GaAlSTeSe [P1, triclinic] / DFT-PBEsol / cell volume per atom: 26 Å³/atom